First-principles data

Crystal; Space group; Case; Theory; Remark; Result
Pd5In2Ge; Pbam, #55; -; N12; -; density of states within about 0.4 eV of the Fermi level 0.376 states/eV per atom
cubic TiAl3; -; (111) surface, 11.4 Å thick layer; HSE; doubtful: it includes the strain energy of another functional's geometry; surface energy 1.0 J/m²
Ni5Al3; Cmmm, #65; -; GGA-PBEsol; -; density of states within about 0.4 eV of the Fermi level 0.453 states/eV per atom
WNi2; Immm, #71; (110) surface, 10.6 Å thick layer; WC; -; work function 4.9 eV